Calculated properties

BiGa2BO6 in C2/c by r2SCAN -> b-axis electron effective mass 1.2 mₑ, electron effective mass at 2° from the normal to the ab plane 2.2 mₑ, electron mass 2° off the a-axis 3.5 mₑ
TiTaNb2Mo in P2_1/m by r2SCAN -> absorption cross section per particle volume (C_abs/V) for a small sphere immersed in water, 400 to 700 nm 13 μm²/μm³, absorption cross section per particle volume (C_abs/V) for a small sphere immersed in water, 700 to 1350 nm 4.1 μm²/μm³